- AgInSe2 (R-3m), (10-11) surface, ending in half a plane of Ag over Se: r²SCAN average surface stress (f_xx + f_yy)/2 (positive in tension) -0.3 N/m
- BaPr₂MnS₅ (101) (I4/mcm), terminated by a half layer of S over S and Pr: r²SCAN (remark: 4f levels left out) average surface stress (f_xx + f_yy)/2 (positive in tension) 0.3 N/m
- silver(I) metaphosphate (102̄) (P2₁/c), terminated by O over O and AgO: r²SCAN average surface stress (f_xx + f_yy)/2 (positive in tension) 0.5 N/m
- SrYBS₄ (110) (P2₁/m), terminated by B over a half layer of S and 2 S: r²SCAN average surface stress (f_xx + f_yy)/2 (positive in tension) 0.8 N/m
- CePtAl2 (Cmcm), (010) surface, ending in Ce over 2 Al: r²SCAN average surface stress (f_xx + f_yy)/2 (positive in tension) 0.3 N/m
- LiRh (0001) (P6̄m2), terminated by a half layer of Li over Rh: r²SCAN average surface stress (f_xx + f_yy)/2 (positive in tension) 1.9 N/m
- NaYbP2S6 (P-1), (100) surface, ending in Na over S: r²SCAN+rVV10 average surface stress (f_xx + f_yy)/2 (positive in tension) 0.1 N/m
- CaNiAl₉ (101̄0) (P6₃/mmc), terminated by a half layer of Ca over Al: r²SCAN average surface stress (f_xx + f_yy)/2 (positive in tension) 0.3 N/m
- BiScS₃ (102̄) (P2₁/m), terminated by S over ScS: r²SCAN+rVV10 average surface stress (f_xx + f_yy)/2 (positive in tension) 0.7 N/m
- LiTaO2 (P63/mmc), (10-12) surface, ending in O over Ta: r²SCAN average surface stress (f_xx + f_yy)/2 (positive in tension) 2.0 N/m
- stannite-type AZTS (101), terminated by a half layer of Zn over S: r²SCAN average surface stress (f_xx + f_yy)/2 (positive in tension) -0.2 N/m
- Sr₅Ag₂Zn (001) (I4/mcm), terminated by a half layer of Zn over 2 Sr: r²SCAN average surface stress (f_xx + f_yy)/2 (positive in tension) -0.2 N/m